At the HSE06 on r²SCAN geometries level, an O atom (bonded to 2 Ga and 1 Zn; 3.21 Å from the defect) at an O vacancy holding one H (charge +1; as H on metal; the missing O was bonded to 1 Ga and 2 Zn; nearest metals Ga at 1.5 Å, Zn at 2.0 Å, Zn at 2.6 Å, Ga at 2.9 Å and Ga at 2.9 Å) in a-InGaZnO4 model prepared by cooling at 3 K/ps (remark: such values missed their lab check; a learned potential made the glass; includes a lasting rearrangement of the glass; the sign means little, as η is near 1) shows a ¹⁷O QCC (C_Q) of 4.96 MHz. According to HSE06 on r²SCAN geometries, an O atom (bonded to 3 Ga; 3.02 Å from the defect) at an O vacancy (charge +2; the missing O was bonded to 3 Ga; nearest metals Ga at 2.2 Å, Ga at 2.4 Å, Ga at 2.7 Å, Ga at 3.4 Å and Ga at 3.5 Å) in non-crystalline Ga2O3 (remark: such values missed their lab check; a learned potential made the glass) has a ¹⁷O QCC (C_Q) of 5.25 MHz. At the DFT (r2SCAN) level, an O atom (bonded to 4 Zn; to 3 Zn without the defect; 2.80 Å from the defect) at interstitial H (charge -1; as H on metal; nearest metals Zn at 1.6 Å, Zn at 1.7 Å, Zn at 3.2 Å, Zn at 3.2 Å and Zn at 3.2 Å) in amorphous Ga-Zn mixed oxide with a molar Ga-to-Zn ratio of 1:5 (remark: such values missed their lab check; a learned potential made the glass; usually not the lowest form at this charge) shows a ¹⁷O QCC (C_Q) of 3.98 MHz and an EFG asymmetry parameter η of 0.47. According to DFT (r2SCAN), an O atom (bonded to 4 In; 2.93 Å from the defect) at an O vacancy holding one H (charge +1; as H on metal; the missing O was bonded to 4 In; nearest metals In at 2.2 Å, In at 2.2 Å, In at 2.3 Å, In at 2.3 Å and In at 3.4 Å) in amorphous In-Ga-Zn oxide (In:Ga:Zn = 10:1:1) (remark: such values missed their lab check; a learned potential made the glass) has a ¹⁷O QCC (C_Q) of 1.17 MHz and an EFG asymmetry parameter η of 0.44. At the DFT (r2SCAN) level, an O atom (bonded to 1 In and 2 Ga; 2.78 Å from the defect) at interstitial H (charge -1; as a hydroxyl; nearest metals Zn at 2.5 Å, Ga at 2.5 Å, In at 2.8 Å, Zn at 2.8 Å and In at 3.0 Å) in amorphous mixed oxide of indium, gallium and zinc in the atomic proportions 2:2:1 (remark: such values missed their lab check; a learned potential made the glass; metals trap two of the electrons, and in HSE06 such forms are almost never as stable as charge +1) shows a ¹⁷O QCC (C_Q) of 5.52 MHz and an EFG asymmetry parameter η of 0.25. According to DFT (r2SCAN), an O atom (bonded to 3 In and 1 Ga; 3.63 Å from the defect) at interstitial H (charge -1; as a hydroxyl; nearest metals In at 2.6 Å, In at 2.7 Å, Ga at 2.9 Å, Ga at 3.0 Å and Ga at 3.2 Å) in amorphous In-Ga mixed oxide with a molar In-to-Ga ratio of 1:2 (remark: such values missed their lab check; a learned potential made the glass; metals trap two of the electrons, and in HSE06 such forms are almost never as stable as charge +1; includes a lasting rearrangement of the glass) has a ¹⁷O QCC (C_Q) of 2.45 MHz and an EFG asymmetry parameter η of 0.62. According to LAK on r²SCAN geometries, an O atom (bonded to 2 In and 1 Zn; to 2 In, 1 Ga and 1 Zn without the defect; 3.82 Å from the defect) at interstitial H (charge -1; as H on metal; nearest metals Zn at 1.5 Å, In at 2.0 Å, In at 3.3 Å, Zn at 3.6 Å and In at 3.7 Å) in amorphous mixed oxide of indium, gallium and zinc in the atomic proportions 1:1:2 (remark: such values missed their lab check; a learned potential made the glass; usually not the lowest form at this charge; includes a lasting rearrangement of the glass) has a ¹⁷O QCC (C_Q) of 3.38 MHz. According to DFT (r2SCAN), an O atom (bonded to 2 In, 1 Ga and 1 Zn; 2.58 Å from the defect) at an O vacancy (charge 0; the missing O was bonded to 3 In and 1 Ga; nearest metals Ga at 1.7 Å, In at 2.2 Å, In at 2.5 Å, In at 2.6 Å and Zn at 3.1 Å) in amorphous mixed oxide of indium, gallium and zinc in the atomic proportions 1:3:2 (remark: such values missed their lab check; a learned potential made the glass) has a ¹⁷O QCC (C_Q) of 3.51 MHz and an EFG asymmetry parameter η of 0.72. According to LAK on r²SCAN geometries, an O atom (bonded to 3 In and 1 Ga; 3.92 Å from the defect) at an O vacancy (charge +2; the missing O was bonded to 3 In and 1 Ga; nearest metals In at 2.1 Å, Ga at 2.1 Å, In at 2.4 Å, In at 2.7 Å and Ga at 3.1 Å) in amorphous In-Ga mixed oxide with a molar In-to-Ga ratio of 2:1 (remark: such values missed their lab check; a learned potential made the glass) has a ¹⁷O QCC (C_Q) of -1.28 MHz. At the DFT (r2SCAN) level, an O atom (bonded to 3 Ga; 3.27 Å from the defect) at an O vacancy (charge 0; the missing O was bonded to 3 Ga; nearest metals Ga at 1.5 Å, Ga at 1.6 Å, Ga at 2.3 Å, In at 3.1 Å and Ga at 3.4 Å) in amorphous In-Ga oxide (In:Ga = 1:5) (remark: such values missed their lab check; a learned potential made the glass) shows a ¹⁷O QCC (C_Q) of 4.58 MHz and an EFG asymmetry parameter η of 0.29. According to HSE06 on r²SCAN geometries, an O atom (neighbours Ga at 1.88 Å (which has 5 O), Ga at 2.06 Å (5 O), Zn at 2.16 Å (5 O), In at 2.16 Å (5 O); 3.84 Å from the defect) at interstitial H (charge -1; as H on metal; nearest metals In at 1.8 Å, In at 2.2 Å, Ga at 2.9 Å, In at 3.0 Å and Zn at 3.7 Å) in amorphous mixed oxide of indium, gallium and zinc in the atomic proportions 3:1:1 (remark: such values missed their lab check; a learned potential made the glass; usually not the lowest form at this charge; includes a lasting rearrangement of the glass) has a ¹⁷O QCC (C_Q) of 2.67 MHz and an EFG asymmetry parameter η of 0.85. At the HSE06 on r²SCAN geometries level, an O atom (bonded to 3 In; 3.94 Å from the defect) at interstitial H (charge -1; as H on metal; nearest metals In at 1.7 Å, Zn at 2.3 Å, Ga at 3.0 Å, In at 3.4 Å and In at 3.4 Å) in amorphous In-Ga-Zn oxide (In:Ga:Zn = 2:1:1) (remark: such values missed their lab check; a learned potential made the glass; usually not the lowest form at this charge) shows a ¹⁷O QCC (C_Q) of 4.63 MHz. At the LAK on r²SCAN geometries level, an O atom (bonded to 2 In and 1 Ga; 2.54 Å from the defect) at an O vacancy (charge +2; the missing O was bonded to 3 In; nearest metals In at 1.9 Å, In at 2.3 Å, In at 2.4 Å, In at 3.1 Å and Ga at 3.2 Å) in amorphous In-Ga oxide (In:Ga = 1:1) (remark: such values missed their lab check; a learned potential made the glass) shows a ¹⁷O QCC (C_Q) of -3.33 MHz. At the HSE06 on r²SCAN geometries level, an O atom (bonded to 2 Ga and 1 Zn; 2.01 Å from the defect) at an O vacancy (charge +2; the missing O was bonded to 1 Ga and 3 Zn; nearest metals Ga at 2.1 Å, Zn at 2.2 Å, Zn at 2.2 Å, Zn at 2.2 Å and Ga at 3.0 Å) in amorphous Ga-Zn mixed oxide with a molar Ga-to-Zn ratio of 1:1 (remark: such values missed their lab check; a learned potential made the glass; includes a lasting rearrangement of the glass) shows a ¹⁷O QCC (C_Q) of 5.42 MHz. According to r²SCAN with semicore states, an O atom (bonded to 2 In, 1 Ga and 1 Zn at 1.82 to 2.25 Å) in amorphous mixed oxide of indium, gallium and zinc in the atomic proportions 4:2:3 (defect-free, quenched sample 2) (remark: such values missed their lab check; a learned potential made the glass) has a ¹⁷O QCC (C_Q) of -2.58 MHz. According to LAK on r²SCAN geometries, an O atom (bonded to 1 In, 2 Ga and 1 Zn; 3.10 Å from the defect) at an O vacancy holding one H (charge +1; as H on metal; the missing O was bonded to 1 In, 2 Ga and 1 Zn; nearest metals Ga at 1.8 Å, In at 2.0 Å, Ga at 2.5 Å, Zn at 2.6 Å and Ga at 3.7 Å) in amorphous mixed oxide of indium, gallium and zinc in the atomic proportions 1:2:1 (remark: such values missed their lab check; a learned potential made the glass) has a ¹⁷O QCC (C_Q) of 1.80 MHz. At the HSE06 on r²SCAN geometries level, an O atom (bonded to 4 In at 2.09 to 2.52 Å) in amorphous In2O3 (defect-free, quenched sample 1) (remark: such values missed their lab check; a learned potential made the glass) shows a ¹⁷O QCC (C_Q) of 2.53 MHz. At the DFT (r2SCAN) level, an O atom (bonded to 2 In, 1 Ga and 1 Zn at 1.81 to 2.32 Å) in amorphous mixed oxide of indium, gallium and zinc in the atomic proportions 3:1:2 (defect-free, quenched sample 7) (remark: such values missed their lab check; a learned potential made the glass) shows a ¹⁷O QCC (C_Q) of -3.37 MHz and an EFG asymmetry parameter η of 0.73. According to DFT (r2SCAN), an O atom (bonded to 3 In and 1 Ga; 2.91 Å from the defect) (the lower in coupling of 2 such) at an O vacancy holding one H (charge +1; as H on metal; the missing O was bonded to 3 In and 1 Ga; nearest metals In at 2.0 Å, In at 2.2 Å, In at 2.3 Å, Ga at 2.9 Å and In at 3.7 Å) in amorphous In-Ga mixed oxide with a molar In-to-Ga ratio of 3:1 (remark: such values missed their lab check; a learned potential made the glass) has a ¹⁷O QCC (C_Q) of 2.57 MHz and an EFG asymmetry parameter η of 0.73. At the DFT (r2SCAN) level, an O atom (bonded to 1 In, 2 Ga and 1 Zn at 1.90 to 2.17 Å) in amorphous mixed oxide of indium, gallium and zinc in the atomic proportions 4:1:1 (defect-free, quenched sample 4) (remark: such values missed their lab check; a learned potential made the glass) shows a ¹⁷O QCC (C_Q) of 3.13 MHz and an EFG asymmetry parameter η of 0.23. At the LAK on r²SCAN geometries level, an O atom (bonded to 2 In and 2 Zn; 3.06 Å from the defect) at an O vacancy (charge 0; the missing O was bonded to 2 In and 1 Zn; nearest metals Zn at 1.7 Å, In at 1.7 Å, In at 2.1 Å, In at 3.2 Å and In at 3.4 Å) in amorphous In-Zn oxide (In:Zn = 1:1) (remark: such values missed their lab check; a learned potential made the glass) shows a ¹⁷O QCC (C_Q) of -1.42 MHz. According to DFT (r2SCAN), an O atom (bonded to 3 In and 1 Ga; 3.86 Å from the defect) at interstitial H (charge -1; as H on metal; nearest metals Ga at 1.8 Å, In at 2.0 Å, Zn at 2.4 Å, In at 2.5 Å and Ga at 2.8 Å) in amorphous mixed oxide of indium, gallium and zinc in the atomic proportions 3:2:1 (remark: such values missed their lab check; a learned potential made the glass; usually not the lowest form at this charge; includes a lasting rearrangement of the glass) has a ¹⁷O QCC (C_Q) of 1.87 MHz and an EFG asymmetry parameter η of 0.22. According to DFT (r2SCAN), an O atom (of a hydroxyl; neighbours In at 2.14 Å (which has 6 O), In at 2.17 Å (6 O); H at 0.976 Å; 0.98 Å from the defect) at interstitial H (charge -1; as a hydroxyl; nearest metals In at 2.5 Å, In at 2.8 Å, In at 2.8 Å, In at 3.1 Å and In at 3.4 Å) in amorphous In-Zn mixed oxide with a molar In-to-Zn ratio of 2:1 (remark: such values missed their lab check; a learned potential made the glass; metals trap two of the electrons, and in HSE06 such forms are almost never as stable as charge +1; includes a lasting rearrangement of the glass) has a ¹⁷O QCC (C_Q) of -5.67 MHz and an EFG asymmetry parameter η of 0.84. At the DFT (r2SCAN) level, an O atom (bonded to 2 In and 2 Zn; 3.08 Å from the defect) at an O vacancy holding one H (charge -1; as H on metal; the missing O was bonded to 1 In and 3 Zn; nearest metals Zn at 1.6 Å, Zn at 1.8 Å, In at 2.0 Å, Zn at 2.1 Å and Zn at 3.5 Å) in amorphous In-Ga-Zn oxide (In:Ga:Zn = 1:1:4) (remark: such values missed their lab check; a learned potential made the glass; it may ionize in a larger cell; metals trap two of the electrons, and in HSE06 such forms are almost never as stable as charge +1) shows a ¹⁷O QCC (C_Q) of -1.96 MHz and an EFG asymmetry parameter η of 0.68.